DFT results

formula & system & functional & remark & result \\
\hline
clean c-TaN(100) with a distorted structure & surface Ta atom (bonded to 5 N, and to F of the adsorbate; 0.7 Å below the adsorbate-free surface's top heavy atom; one of 3 alike) beside reacted MoF6 (split into F5Mo (on N and Ta) and F (on Ta)), at a coverage of 0.65/nm² & r²SCAN ΔSCF on r²SCAN+rVV10 geometries & its lab check passed, but had no case like this; the thin slab distorts; the surface is metastable, as it has a lower form; the slab is probably too thin, so it may be 0.4 eV off; its calibration, in a metal, may not carry over; other products may be lower & core-level Ta 4f7/2 binding energy (from the Fermi level, calibrated to one measured line) 24.10 eV \\
clean Ta(110) & surface Ta atom (bonded to H and 10 Ta; level with the adsorbate-free surface's top heavy atom; one of 2 alike) beside reacted HCl (split into Cl (on Ta) and H (on Ta)), at a coverage of 0.81/nm² & r²SCAN ΔSCF on r²SCAN+rVV10 geometries & other products may be lower & core-level Ta 4f7/2 binding energy (from the Fermi level, calibrated to one measured line) 21.92 eV; core-level Ta 4f7/2 binding-energy shift (relative to the substrate's own line) 0.35 eV; initial-state part of the Ta 4f7/2 shift (relative to the substrate's own line) 0.44 eV; final-state (screening) part of the Ta 4f7/2 shift (relative to the substrate's own line) -0.09 eV \\
hydroxyl-terminated α-Al$_{2}$O$_{3}$(0001) at a bridging OH coverage of 15.3 nm⁻² & Ta atom (bonded to 5 F, and to O of the surface) of intact adsorbed TaF5, at a coverage of 0.73/nm² & r²SCAN ΔSCF on r²SCAN+rVV10 geometries & its lab check passed, but had no case like this; its calibration, in a metal, may not carry over; a bond of the surface opens; less sure, as electrons probably drifted into a level that the hole pulls down; less sure for a transition metal in a compound & core-level Ta 4f7/2 binding energy (from the vacuum level of the adsorbate-free surface, calibrated to one measured line) 32.75 eV \\